ScAgSe₂ [P2/m, No. 10] by LDA => theoretical minimum vertical band gap 0.950 eV
CuCdAlS₃ [Cm, No. 8] by HSE06 => volume per atom 20.7 Å³ per atom
Al₂Cu₃Ge [R3̄m, No. 166] by r²SCAN => crystallographic density D_x 6.407 g cm⁻³, mean nearest-neighbour distance 2.545 angstrom, lattice constant a 4.945 angstrom, c 11.65 angstrom, Al-site bond length averaged over the 16 nearest neighbours 2.894 angstrom
V₂InN [R3̄m, No. 166] by MACE-MPA-0 (machine-learned potential) => compression modulus 123 GPa
InAl₅N₄As₂ [R3, No. 146] by TM => volume per atom 15.7 Å³ per atom
Ba₂LaTaO₆ [R3̄, No. 148], +0.8% uniaxial strain parallel to [11̄00] by HSE06 (remark: doubtful: the cells may differ in a second way, such as a distortion that only some of them made, so their differences needn't come from the stated change) => theoretical band gap 5.11 eV
Ta2ZrSi6 [C222] by LDA => density of states N(E) averaged over approximately E_F ± 0.2 eV 0.211 states/eV per atom
TiNiCuSi₂ [I4̄m2, No. 119] by HSE06 => volume per atom 13.0 Å³ per atom
TaPd4 [I4/m] by PBEsol => elastic modulus C33 294.0 GPa, elastic modulus C44 113.2 GPa, Poisson's ratio (Hill) 0.344, longitudinal acoustic velocity (polycrystalline average) 4.944 km s⁻¹, transverse elastic wave velocity in the polycrystal 2.410 km s⁻¹, θ_D from elastic constants 327.6 K
ZnYSn₂ [P4/mmm, No. 123] by r2SCAN+SOC => ΔH_f -0.42 eV atom⁻¹
Ga2MoWO8F2 [P-4m2], -0.8% uniaxial strain along [100] by DSH => theoretical minimum vertical band gap 6.809 eV
AgTlTe [P6̄m2, No. 187] by r²SCAN => energy relative to the Pnma phase 25.04 meV per atom
TiVNi₆ [Cmmm, No. 65] by PBEsol => θ_D from elastic constants 521.4 K
rhombohedral KNbO3 [R3m], +0.5% biaxial strain in the (10-10) plane by PBEsol => theoretical band gap 2.06 eV
InGa₄P₂Sb₃ [I4̄m2, No. 119] by MACE-MPA-0 (machine-learned potential) => compression modulus 57 GPa
Li₂MgZnN₂ [R3m, No. 160], under +4.5% shear between [112̄0] and [11̄00] by HSE06 => theoretical band gap 2.56 eV
Li₂InAlSe₄ [I4̄, No. 82] by r²SCAN => ΔH_f -1.16 eV atom⁻¹
Ti2NiAl8 [P4/mmm] by PBEsol (remark: without LO-TO splitting) => top zone-centre optical mode 373 1/cm
ordered SrSe₀.₈Te₀.₂ [Immm, No. 71], with the lattice vectors of Ba₅Se₄Te by r²SCAN => theoretical minimum vertical band gap 2.687 eV
NbNi4 [I4/m] by PBEsol => volume per atom 11.6 Å³ per atom
Al2Se5 [I4/m], +2% uniaxial strain along [100] by r²SCAN => c 6.379 angstrom, crystallographic density D_x 4.129 g cm⁻³, mean nearest-neighbour distance 2.452 angstrom, minimum distance from Se to its nearest neighbors 2.415 angstrom, longest Se bond length in the first coordination shell 2.688 angstrom, average transverse strain 0.082 %
CeAu₂Cd [Fm3̄m, No. 225] by v2-sregTM => density of states N(E) averaged over approximately E_F ± 0.2 eV 1.305 states/eV per atom, mean carrier speed at the Fermi energy 2.995 10⁵ m/s, degree of spin polarisation around E_F 39.70 %, largest local spin magnetic moment μ_spin 0.839 μB
Mg₂IrSi₂ [P4/mbm, No. 127] by HSE06 => theoretical band gap 0.00 eV
AlGa₃P₂Sb₂ [Pm, No. 6] by PBEsol => VRH shear modulus G 37.68 GPa, E_VRH 94.91 GPa, maximum phonon frequency at Γ (simulation cell) 424.3 1/cm, mixing enthalpy with respect to Pmc21 Al₂PSb and Pmc21 Ga₂PSb 4.234 meV per atom, Poisson's ratio (Hill) 0.259, estimated Vickers hardness (empirical correlation) 5.690 GPa